Task: estimate the DD-RSH-CAM result for an O monovacancy (V_O) in bismuth molybdenum oxide Bi14Mo5O36 (C2) (site 4c at 0.12 0.78 0.02) (remark: further charges may be stable).
Answer: (0/+1) level relative to the valence band maximum 3.38 eV and (0/+1) level's depth below the conduction band minimum 0.93 eV

Q: What does r2SCAN with HSE06 band edges give for Al substituting for Hf (Al_Hf) in OI-HfO2 (in the growth that favours it most)?
A: The formation energy with the Fermi level at midgap is 1.21 eV.